{"compound": "hafnium nitride", "space_group": "No. 225", "system": "vacancy-assisted gallium migration, on the Hf sublattice, in a pair with one Hf vacancy", "method": "r2SCAN meta-GGA", "remark": "not checked against measurements", "Eb(solute–vacancy), with Eb > 0 for attraction [eV]": 0.25}
{"compound": "Pt", "space_group": "Fm-3m", "system": "free-standing 1.13 nm thick (111) film, 5 atomic layers, with 7.5 O atoms/nm² adsorbed in an ordered layer on the top face, 300 K, current along [10-1]", "method": "r2SCAN on rescaled PBEsol geometries", "remark": "not checked against measurements", "Sharvin conductance per unit width with EF shifted by -0.2 eV [G₀/nm]": 18.7, "Sharvin conductance per unit width with EF shifted by -0.1 eV [G₀/nm]": 17.9, "Sharvin conductance per unit width with EF shifted by +0.1 eV [G₀/nm]": 14.6, "Sharvin conductance per unit width with EF shifted by +0.2 eV [G₀/nm]": 13.7}
{"compound": "AlN glass", "system": "one Ar atom, at one cell's bottleneck, in a ring of 6 Al and 6 N atoms, centred 1.68 Å from the nearest atom of the undisturbed glass, closest contact Ar to N 2.36 Å", "method": "PBE0-D3(BJ) on r2SCAN+rVV10 geometries", "remark": "not checked against measurements; a learned potential made the glass; bonds of the glass change; a lower path may be missing", "activation energy of permeability (peak of the lowest-barrier path across the glass, gas-phase reference) [eV]": 7.16, "Ea for diffusion (highest transition state on the easiest route through the glass vs. the most stable site) [eV]": 4.03}
{"compound": "Ir interstitial in a-SiBCN with 8% H", "system": "averaged over cells with only the lowest-energy site of each counted", "method": "DD-PBE0 on r2SCAN geometries", "remark": "not checked against measurements; the glass is a bond-switching model; the guest binds to a flaw of the glass in some cells; an electronic state is unsure; a charge between them is left out, as it didn't stay on the guest", "(1−/1+) CTL above the VBM [eV]": 2.01}
{"compound": "Si–Si cleavage step in silicon wet etching by aqueous HO2⁻ (cluster model Si(SiH3)F2-SiH3, no O–O cleavage)", "system": "3 additional explicit water molecules, 1 M etchant, associative mechanism", "method": "ωB97M-V/C-PCM//B3LYP-D4", "remark": "this method missed its lab check; another of the molecules may react from a side branch more easily", "Gibbs free energy barrier at 25 °C (largest rise from the reactants or any preceding minimum) [kJ/mol]": 64.6, "log10 k (Eyring, per bond, k in s⁻¹, 25 °C, 1 M etchant)": 1.5}
{"compound": "(101)-oriented alpha-cristobalite SiO2 with 4.9 Q3 Si-OH surface sites per nm²", "system": "band of the O-H stretch of hydrogen-bonded OH bonded to Si (the lower in wavenumber of 2 such; one mode per cell) at the reacting site after the step O-H* + Hf(OiPr)4 → O-Hf(OiPr)3* + iPrOH, cell area 1.6 nm²", "method": "DFT (PBEsol)", "remark": "another conformer than in r2SCAN+rVV10; the product may have lower forms", "average bond length for the stretching mode [Å]": 1.013}
{"compound": "β-Si3N4(0001) with 6.0 F and 6.0 NH per nm²", "system": "ligand transfer F* + SiCl(CH3)3 → Cl* + SiF(CH3)3, which hands Cl to a top Si atom (originally bonded to 3 N and 1 F), 1.50 nm² cell", "method": "r2SCAN+rVV10", "remark": "not checked against measurements", "pre-reaction adsorption energy, negative for a bound state [eV]": -0.46, "overall reaction energy, separated reactants to separated products [eV]": 0.26, "E(adsorbed products) − E(separated reactants) [eV]": -0.33, "desorption energy of the volatile product [eV]": 0.59}
{"compound": "H-covered Si(110) with one adatom bound to each topmost Si", "system": "etch step (*Si)(*SiH)2Si(NH2) + HCl(g) → (*Si)(*SiH)SiCl(NH2) + *SiH2 (HCl breaking the Si-Si chain bond), 1.25 nm² surface cell", "method": "rev-vdW-DF2//r2SCAN+rVV10", "remark": "r2SCAN+rVV10 missed its lab check on barriers", "forward barrier from the adsorbed state [eV]": 1.57, "TS energy relative to isolated reactants [eV]": 1.15, "reverse activation barrier [eV]": 0.38}
{"compound": "glassy HfOF2", "system": "reaction Hf* + 4 F* + 2 SiI4(g) → Hf vacancy + HfF2I2(g) + 2 SiFI3(g) at a top Hf atom (originally bonded to 6 F), 1.39 nm² surface cell", "method": "ωB97M-V//r2SCAN+rVV10", "remark": "r2SCAN+rVV10 missed its lab check on which materials etch; one site of one small amorphous model", "overall energy of reaction per atom etched [eV]": 2.57}
{"compound": "Co substituting for Ru at the coincidence interface of RuAl(110) with Si-terminated 3C-SiC(111)", "system": "most stable site, one solute atom per 1.64 nm², matched at 13:20 surface cells, rotated by 16.1°, SiC strained by 0.8% and -1.3%", "method": "r2SCAN meta-GGA", "remark": "an idealized interface, with no sites tried inside the SiC", "Voronoi cell volume of the Co solute [Å3]": 13.9}
{"compound": "gas-phase formation of W(HCOO)(CH3)5 and CH4 from W(CH3)6 and HCOOH by protonolysis", "method": "PBE0-D3(BJ)//ωB97X-D3(BJ)", "remark": "the same calculation in ωB97M-V missed its lab check on transition metals' reaction enthalpies", "enthalpy change from reactants to products at 298 K [kJ/mol]": -138.8}
{"compound": "HfS2 monolayer on a polar CuGaP2Se6 monolayer", "system": "polar layer strained into a √3×√3 on 1×1 coincidence cell at 30° rotation, with both its copper side and its dipole facing HfS2", "method": "r2SCAN+rVV10", "remark": "not checked against measurements", "valence band maximum relative to the vacuum above, at Γ in the supercell's folded zone [eV]": -5.653, "layer-resolved VBM weight (layer 1, numbered bottom to top) [%]": 100, "layer-resolved VBM weight (layer 2, numbered bottom to top) [%]": 0.00, "conduction band edge at M in the supercell's folded zone, relative to the vacuum above [eV]": -5.118, "layer 1 contribution to the CBM (layers counted from the bottom) [%]": 1, "layer 2 contribution to the CBM (layers counted from the bottom) [%]": 99}
{"compound": "gaseous Pt(MeCp)Me2", "system": "name: dimethyl(methylcyclopentadienyl)platinum", "method": "binary-encounter-Bethe (BEB) theory on G0W0 levels//ωB97X-D3(BJ)", "remark": "not checked against measurements", "σ_ion (total, electron impact, 8 eV) [Å²]": 0.125, "σ_ion (total, electron impact, 10 eV) [Å²]": 1.05, "σ_ion (total, electron impact, 12 eV) [Å²]": 2.70, "σ_ion (total, electron impact, 15 eV) [Å²]": 6.14, "σ_ion (total, electron impact, 20 eV) [Å²]": 12.7, "σ_ion (total, electron impact, 30 eV) [Å²]": 21.7}
{"compound": "3C-SiC", "space_group": "F-43m", "system": "P on Si's site next to a vacancy of C, 3C polytype, charge 0, spin 1/2, about Cs symmetry, nucleus: C with 4 Si at 1.88 to 1.91 Å, 4.79 Å from the atom with the most spin, mean of 2 alike", "method": "HSE06 hybrid DFT", "isotropic ¹³C hyperfine coupling constant [MHz]": 37.7, "¹³C anisotropic hyperfine parameter b (A∥ = a + 2b) [MHz]": 3.44, "net spin within the atom's Voronoi cell [electrons]": 0.039, "Ns↑ − Ns↓ in the atom's PAW sphere [electrons]": 0.006, "local p-channel spin population (PAW-sphere projection) [electrons]": 0.018}
{"compound": "amorphous In-Ga-Zn oxide (In:Ga:Zn = 1:4:1)", "system": "O atom (bonded to 1 In and 2 Ga; 2.94 Å from the defect) at interstitial H (charge +1; as a hydroxyl; nearest metals Ga at 2.4 Å, Zn at 2.5 Å, In at 2.6 Å, In at 2.8 Å and Zn at 3.4 Å)", "method": "LAK on r2SCAN geometries", "remark": "such values missed their lab check; a learned potential made the glass", "nuclear quadrupole coupling constant C_Q of ¹⁷O [MHz]": 4.50}
{"compound": "pristine (0001) facet of Co", "system": "ordered monolayer of the phosphonic acid C7H9O3P (R-PO(OH)2 → RPO3H* + ½ H2, R = benzyl), 4.76 molecules/nm², 2 per cell", "method": "optB88-vdW on rev-vdW-DF2 geometries", "remark": "not checked against measurements; uncertain by about 0.2 μB", "m_spin(coated FM slab) − m_spin(uncoated FM slab) [μB per molecule]": -0.1}
{"compound": "bare WC(0001), ending in W", "system": "ordered monolayer of the amine C8H19N (R-NH2 → RNH2*, R = octyl), 3.9 molecules per nm², 2 per cell", "method": "BEEF-vdW on rev-vdW-DF2 geometries", "remark": "this kind of calculation missed its lab check; such changes were mostly too negative", "ΔΦ [eV]": -2.50}
{"compound": "non-crystalline Ga-Zn oxide of metal composition Ga:Zn = 2:1", "system": "Ga atom (bonded to 4 O; 3.84 Å from the defect) (the lower in coupling of 2 such) at an O vacancy with one H 2.5 Å away (charge -1; as H on metal; the missing O was bonded to 2 Ga and 2 Zn; the metals nearest to the vacant site are Zn at 1.6 Å, Ga at 2.1 Å, Ga at 2.2 Å, Zn at 2.4 Å and Ga at 3.6 Å)", "method": "LAK on r2SCAN geometries", "remark": "such values missed their lab check; a learned potential made the glass; metals trap two of the electrons; the sign means little, as η is near 1", "⁷¹Ga QCC (C_Q) [MHz]": -10.5}
{"compound": "the reaction CH3CH2OH* → CH3CHOH* + H* on Ru(0001) precovered with 1.9 (Cp) per nm²", "system": "1.59 nm² cell", "method": "harmonic transition-state theory on RPBE//rev-vdW-DF2", "common logarithm of the rate constant of the back reaction in s⁻¹ per site, at 300 °C and unit coverages": 6.3}
{"compound": "surface reaction Si2H6(ads) → 2 SiH3(ads) on Mo(110) with 2.3 preadsorbed Cp ligands per nm²", "system": "surface cell area 1.75 nm²", "method": "r2SCAN+rVV10//rev-vdW-DF2", "remark": "the same calculation in rev-vdW-DF2 missed its lab check on clean surfaces' barriers; an adsorbed state may be short-lived; it may split as it lands; the path may rise further; only an estimate, as no saddle converged; the top lies below the separated reactants or products", "activation energy (Ea) relative to the adsorbed reactant state [eV]": -0.07}
{"compound": "bare W(110)", "system": "reaction Cu(acac)2 → Cu(acac)* + acac* (dissociative adsorption), 1.13 nm² cell", "method": "rev-vdW-DF2//r2SCAN+rVV10", "remark": "not checked against measurements; other bonds change too", "ΔE_rxn from the separated reactants to the product [eV]": -6.47}
{"compound": "vacancy-compensated Sc-doped Pca2₁ HfO2, Sc on 12.5% of cation sites and vacancies on 3.12% of O sites", "system": "(001) film, biaxial strain ε = -2%, one quasi-random cation arrangement in a Hf28Sc4O62 cell", "method": "DFT-LDA", "remark": "not checked against measurements", "computed band gap (counting any defect levels) [eV]": 3.75}
{"compound": "bixbyite indium oxide", "space_group": "No. 206", "system": "Mn_In defect, C2 In site, charge state +1, 3 unpaired electrons, phonon scattering by free carriers neglected, 1e20 cm⁻³ defects", "method": "HSE06 (partly with r2SCAN force constants) + T-matrix and Boltzmann transport", "remark": "the same calculation in r2SCAN missed its lab check on dopants that give free carriers; the defect's scattering is probably a little low; leaves out scattering by the defect's spin or reorientation", "κL (300 K, defect IFC perturbation only) [W/m·K]": 12.0}
{"compound": "2D heterojunction of monolayer GaS and polar α-In2Se3-structured monolayer Ga2Te3", "system": "switching-induced change, dipole away from GaS to toward GaS, 2×2/√3×√3R30° cell, polar layer strained", "method": "r2SCAN+rVV10", "remark": "not checked against measurements", "change in total energy per unit area [meV/Å^2]": 0.58, "change in electrostatic potential difference (top vacuum minus bottom vacuum) [V]": 1.664, "Δ[⟨φ⟩(GaS atoms) − ⟨φ⟩(polar-layer atoms)] [V]": 0.811}
{"compound": "gas-phase oxidative addition Ru(acac)2(CO) + HI → RuH(acac)2I(CO)", "system": "acac: acetylacetonate", "method": "ωB97M-V//ωB97X-D3(BJ)", "remark": "this method missed its lab check on activation energies", "enthalpy of the singlet transition state for step 1 of 2 relative to the separated reactants at 298 K [kJ/mol]": -30.0}
{"compound": "dissociation of adsorbed CH3CCHC(CH2)O into CH2CCHC(CH2)O* and H* on Al-terminated NiAl(100)", "method": "RPBE//rev-vdW-DF2", "remark": "not checked against measurements", "energy of reaction with all species adsorbed separately [eV]": -0.32}
{"compound": "gaseous AlH2(OEt)", "system": "name: ethoxodihydridoaluminium", "method": "binary-encounter-Bethe (BEB) theory on G0W0 levels//ωB97X-D3(BJ)", "remark": "not checked against measurements", "electron ionization (EI) cross-section peak energy [eV]": 73}
{"compound": "non-crystalline In-Zn oxide of metal composition In:Zn = 1:2", "system": "O atom (bonded to 2 In and 2 Zn; to 2 In and 1 Zn without the defect; 3.20 Å from the defect) at interstitial H (charge -1; as a hydroxyl; nearest metals Zn at 2.5 Å, Zn at 2.6 Å, Zn at 2.7 Å, Zn at 2.8 Å and Zn at 2.9 Å)", "method": "HSE06 on r2SCAN geometries", "remark": "such values missed their lab check; a learned potential made the glass; it may ionize in a larger cell; metals trap two of the electrons, and in HSE06 such forms are almost never as stable as charge +1; includes a lasting rearrangement of the glass", "nuclear quadrupole coupling constant C_Q of ¹⁷O [MHz]": 2.53}
{"compound": "silicon-rich hydrogenated amorphous silicon nitride (SiN:H) with 13% H (modelled as Si52N56H16)", "system": "reaction Si-H + HCl → Si-Cl + H2 of one molecule with one Si-H bond, at one 1.48 Å bond picked for a low transition state, with the attacked Si bonded to 1 H and 3 N, and the leaving H to 1 Si", "method": "transition-state theory on r2SCAN+rVV10", "remark": "not checked against measurements; the glass is a bond-switching model; no tunnelling or back reaction", "log10 of the pre-exponential factor in s⁻¹ at 25 °C, including the zero-point contribution": 13.0, "log10 of the first-order rate constant in s⁻¹ at 400 °C for a molecule adjacent to the bond": 4.5, "log10 of the rate in s⁻¹, normalized per bond, at the equilibrium gas loading for 1 bar and 400 °C": -0.1, "log10 of the pre-exponential factor in s⁻¹ at 400 °C, including the zero-point contribution": 12.9, "log10 of the first-order rate constant in s⁻¹ at 900 °C for a molecule adjacent to the bond": 8.1, "log10 of the rate in s⁻¹, normalized per bond, at the equilibrium gas loading for 1 bar and 900 °C": 2.6}
{"compound": "second intermediate state on the reaction path for Sn–O bond rupture by H3PO4 in water-solvated Sn(OH)3-OSn(OH)3 (cluster model for SnO2)", "system": "no further explicit waters, etchant at 1 mol/L, a path on which the metal first binds the new group; at this point: with the bond whole and a new group other than water on the metal", "method": "B3LYP-D4/C-PCM", "length of the Sn–O bond to the leaving group [Å]": 2.177}
{"compound": "zinc-blende boron phosphide", "space_group": "No. 216", "system": "Mo_i defect, zero net charge", "method": "r2SCAN meta-GGA", "remark": "rough, as an atom is too loosely held to be harmonic", "spring constant for stretching between molybdenum and the closest boron atom [eV/Å²]": 10.0, "Mo–B stretching force constant for the 2nd to 4th nearest B atoms [eV/Å²]": 9.3, "harmonic molybdenum–phosphorus stretch constant for the 3 closest phosphorus atoms [eV/Å²]": 9.1, "radial spring constant between molybdenum and the 4th to 6th closest phosphorus atoms [eV/Å²]": 9.1}
{"compound": "bond-breaking step that turns adsorbed CH2C(O)CHCC into adsorbed CHC(O)CHCC plus hydrogen adatom on Al/Ru-terminated RuAl(110)", "method": "r2SCAN+rVV10//rev-vdW-DF2", "remark": "the same calculation in rev-vdW-DF2 missed its lab check; the slab's lower magnetic state isn't used", "activation energy (Ea) relative to the adsorbed reactant state [eV]": 0.69}